At the r2SCAN level, a vanadium substitutional on Ta (13-fold site) in a sheet of Ta₂S (6.25% V substitution) (remark: doubtful) shows a workfunction of 4.0 eV.

At the r2SCAN level, the (112̄0) facet of 3R-CaGe₂ in #166 (d_slab = 9.9 Å) shows an electronic density of states near the Fermi level (within about 0.2 eV) of 0.522 states/eV per atom.